Calculated properties

[r2SCAN on r2SCAN+rVV10 geometries] amorphous HfO2 with 6.7 OH per nm², C atom (in C4H10AlO; bonded to 3 H and Al) of the adsorbed product of the step O-H* + AlMe2(OiPr) → O-AlMe(OiPr)* + CH4, coverage 0.84 per nm² (remark: one small patch, and a learned potential made the glass; the product may have lower forms): Bader charge on C in the ground state = -0.74 e, Bader charge on C in the core-hole state, including the charge of the hole = -1.33 e, change in adsorbate Bader electron population from the ground state to the core-hole state (overestimates electron transfer) = 0.11
[PBEsol] H diffusion along the coincidence interface of Cu(111) with N-terminated wurtzite AlN(000-1), 13:9 coincidence cell, rotation angle 13.9°, AlN strained by -2.2% and -2.2% (remark: the same calculation in r2SCAN missed its lab check; an idealized interface; some host atoms leave their sites in the lowest form; the cell's two interfaces act on each other across the thin layer): interstitial hydrogen energy relative to the most stable hydrogen state there = 0.00 eV
[harmonic transition-state theory on RPBE//rev-vdW-DF2] reaction Sc(acac)3* → Sc(acac)2* + acac* on Al/Sc-terminated Al3Sc(111) precovered with 15.3 Al per nm², 2.03 nm² cell, acac: acetylacetonate (remark: the surface itself rearranges; an adsorbed state may be short-lived; the barrier may be far too high, as the path may not begin at the reactant's lowest pose; DFT didn't follow the whole path; may be too fast, as any rise to the separated fragments isn't counted; the reactant is unbound in this method, so this means little): base-10 logarithm of the forward reaction rate constant in s⁻¹ at 200 °C = 4.7, base-10 logarithm of the forward reaction rate constant in s⁻¹ at 300 °C = 6.3, base-10 logarithm of the forward reaction rate constant in s⁻¹ at 400 °C = 7.5
[r2SCAN] an extra Ar atom in amorphous Ti37Al27C36, mean over cells (remark: not checked against measurements; a site's energy may be too low, if the glass itself settled; a saddle's energy may be too low, if the glass itself settled; a most stable site has a host atom moved to another place, and a lower one may have been missed; an unconverged hop may be higher; leaves out a cell with no converged saddle; a learned potential made the glass): zero-point vibrational correction to E_a for diffusion = -0.01 eV